Calculated properties

AsGa₅P₄ (I-4)
functional: DFT (PBEsol)
long-wavelength refractive index n_∞ averaged over polarisation directions: 3.338

Y2GaAlN4 (P3m1)
functional: PET-OMAD-S (machine-learned potential)
ΔH_f: -1.16 eV atom⁻¹

NO₂TiY (I2₁2₁2₁)
functional: WC
ΔH_f: -3.04 eV atom⁻¹

Ta4NbN5 (P-6m2)
functional: SevenNet-l3i5 (machine-learned potential)
lowest Γ-point phonon frequency excluding acoustic modes (imaginary reported as negative): 74.57 cm^-1

CsHS (R3m)
functional: HSEsol
calculated bandgap: 4.09 eV

CaHfTiPt2 (I-4m2)
functional: PET-OMAD-S (machine-learned potential)
remark: without LO-TO splitting
highest Γ-point phonon frequency: 248 cm^-1

Co2NiAl (P4/mmm), at 6 GPa
functional: MACE-MPA-0 (machine-learned potential)
remark: without LO-TO splitting
highest Γ-point phonon frequency: 336 cm^-1

C₃W₂Zr₂ (Imm2)
functional: r2SCAN meta-GGA
crystal density: 10.77 g/cc
average nearest-neighbor distance: 2.165 Å
unit cell dimension a: 4.388 Å
b: 4.573 Å
lattice parameter c: 9.008 Å
average distance from the Zr site to its first coordination shell: 2.262 Å

NiCuAl (Imm2)
functional: r2SCAN meta-GGA
cell volume per atom: 11.8 A^3/atom

F₆FePb (R-3), on the lattice of FeSnF6
functional: MS-PBEl
total magnetic moment per atom: 0.51 μB/atom

In2NBi (P4/nmm)
functional: r2SCAN meta-GGA
calculated bandgap: 0.00 eV

BiS₂SbTe (Cm)
functional: r2SCAN+D3(BJ)
remark: doubtful
mean high-frequency relative permittivity: 17.35
long-wavelength refractive index n_∞ averaged over polarisation directions: 4.165

Al₃Y₂Zn (P6₃/mmc)
functional: r2SCAN meta-GGA
density of electronic states g(E) within roughly 0.4 eV on either side of the Fermi level: 0.582 states/eV per atom

AlMnNiRu (F-43m), +1.5% uniaxial strain along [001]
functional: DFT (PBEsol)
remark: without LO-TO splitting
highest Γ-point phonon frequency: 329 cm^-1

Br₆Na₂Th (P-31m)
functional: DFT-LDA
ΔH_f: -1.92 eV atom⁻¹

CaCd₂Mg₂ (I4/mmm)
functional: PET-OMat-S (machine-learned potential)
remark: without LO-TO splitting
highest Γ-point phonon frequency: 237 cm^-1